Computed values

A Fe-on-Mg substitution in MgHgS$_2$ in #156 was studied in HSE06 hybrid DFT, where its (0/+) donor level above the valence band equals 0.49 eV and its (0/+) donor level below the conduction band equals 1.24 eV.

A missing Sr atom in SrCaMgSbAs in #36 was studied in HSE06 hybrid DFT (remark: further charges may be stable), where its (−/2+) transition level above the valence band equals 0.15 eV, its (−/2+) transition level below the conduction band equals 1.41 eV, its (2−/−) double acceptor level above the valence band equals 0.21 eV and its (2−/−) double acceptor level below the conduction band equals 1.35 eV.

Fe diffusing interstitially in orthorhombic disilicon dinitride oxide (q = 0, unpaired electrons: 2) was studied in RPA+ on HSE06's orbitals (remark: this method missed its lab check), where its diffusion barrier along [0 0 1] equals 0.48 eV.

Within r2SCAN on a learned potential's paths, $\mathrm{v_{Zn}}$ migration in ZnPtRh$_2$O$_6$ in #65 (path: the easiest) is found to have a barrier height for migration of 0.74 eV.